Calculated properties

With DFT (r2SCAN), we obtain for a Zn atom (neighbours O at 1.90, 1.99 and 1.99 Å; nearest metal Zn at 2.65 Å; 1.78 Å from the defect) at an O vacancy (charge +1; the missing O was bonded to 1 Ga and 3 Zn; nearest metals Zn at 1.8 Å, Zn at 1.9 Å, Zn at 2.6 Å, Ga at 3.0 Å and In at 3.4 Å) in amorphous InGaZnO4 (remark: a learned potential made the glass; this form is never the stable one in HSE06) a s-like net spin within the atom's PAW radius of 0.049 electrons, an atomic p spin population (PAW sphere) of 0.048 electrons and an atomic d spin population ρd within the PAW radius of 0.010 electrons.

Calculations on a Ga atom (neighbours O at 1.88, 1.92 and 1.93 Å; nearest metal Ga at 3.06 Å; 1.87 Å from the defect) with the most spin in its sphere at an O vacancy (charge +1; the missing O was bonded to 3 Ga; nearest metals Ga at 1.9 Å, Ga at 2.4 Å, Ga at 3.0 Å, Ga at 3.2 Å and Ga at 3.7 Å) in a-Ga₂O₃ with DFT (r2SCAN) (remark: a learned potential made the glass; this form is never the stable one in HSE06) yield a s-like net spin within the atom's PAW radius of 0.198 electrons, an atomic p spin population (PAW sphere) of 0.131 electrons and an atomic d spin population ρd within the PAW radius of -0.001 electrons.

With DFT (r2SCAN), we obtain for a Zn atom (neighbours O at 1.92, 1.98, 1.98 and 2.00 Å; H at 1.70 Å; nearest metal Zn at 2.83 Å; 1.7 Å from the defect) at interstitial H (charge 0; as H on metal; nearest metals Zn at 1.7 Å, In at 2.3 Å, In at 2.5 Å, In at 3.1 Å and Zn at 3.2 Å) in a-In–Ga–Zn–O with cation ratio In:Ga:Zn = 5:1:6 (remark: a learned potential made the glass; the structure isn't a minimum in HSE06; this form is never the stable one in HSE06) a s-like net spin within the atom's PAW radius of -0.013 electrons, an atomic p spin population (PAW sphere) of -0.006 electrons and an atomic d spin population ρd within the PAW radius of 0.101 electrons.

Calculations on an O atom (neighbours In at 2.15 Å (which has 5 O), In at 2.21 Å (5 O), In at 2.23 Å (6 O), In at 2.24 Å (6 O); 3.13 Å from the defect) at an O vacancy (charge +1; the missing O was bonded to 2 In and 2 Zn; nearest metals Zn at 1.8 Å, In at 2.1 Å, Zn at 2.2 Å, In at 2.9 Å and Zn at 3.0 Å) in non-crystalline In-Zn oxide of metal composition In:Zn = 1:3 with HSE06 on r2SCAN geometries (remark: a learned potential made the glass; it may ionize in a larger cell; this form is never the stable one in HSE06) yield a s-like net spin within the atom's PAW radius of 0.007 electrons and an atomic p spin population (PAW sphere) of 0.051 electrons.

Calculations on a Ga atom (neighbours O at 1.80, 1.87 and 1.92 Å; nearest metal Ga at 2.95 Å; 1.87 Å from the defect) with the most spin in its sphere at an O vacancy (charge +1; the missing O was bonded to 1 In, 1 Ga and 1 Zn; nearest metals Zn at 1.7 Å, Ga at 1.9 Å, In at 2.6 Å, Ga at 3.0 Å and Ga at 3.0 Å) in a-In–Ga–Zn–O with cation ratio In:Ga:Zn = 1:3:2 with HSE06 on r2SCAN geometries (remark: a learned potential made the glass; this form is never the stable one in HSE06) yield a s-like net spin within the atom's PAW radius of 0.092 electrons, an atomic p spin population (PAW sphere) of 0.102 electrons and an atomic d spin population ρd within the PAW radius of 0.011 electrons.

Calculations on a Ga atom (neighbours O at 1.83, 1.87, 1.87 and 1.92 Å; nearest metal In at 2.94 Å; 2.84 Å from the defect) at an O vacancy holding two H (charge +1; as two H on metals; the missing O was bonded to 1 In, 1 Ga and 1 Zn; nearest metals Zn at 1.7 Å, Ga at 2.0 Å, In at 2.3 Å, Ga at 2.8 Å and Zn at 3.6 Å) in a-In–Ga–Zn–O with cation ratio In:Ga:Zn = 2:1:1 with LAK on r2SCAN geometries (remark: a learned potential made the glass; the structure isn't a minimum in HSE06; this form is never the stable one in HSE06) yield a s-like net spin within the atom's PAW radius of -0.002 electrons, an atomic p spin population (PAW sphere) of -0.003 electrons and an atomic d spin population ρd within the PAW radius of 0.001 electrons.

With LAK on r2SCAN geometries, we obtain for an O atom (neighbours Ga at 1.85 Å (which has 4 O), Ga at 1.85 Å (3 O), In at 2.19 Å (4 O); 2.29 Å from the defect) at an O vacancy holding one H (charge 0; as H on metal; the missing O was bonded to 2 In, 1 Ga and 1 Zn; nearest metals In at 1.9 Å, Zn at 2.0 Å, Ga at 2.6 Å, In at 2.6 Å and Zn at 3.0 Å) in a-In–Ga–Zn–O with cation ratio In:Ga:Zn = 1:3:6 (remark: a learned potential made the glass; this form is never the stable one in HSE06) a s-like net spin within the atom's PAW radius of 0.005 electrons and an atomic p spin population (PAW sphere) of 0.046 electrons.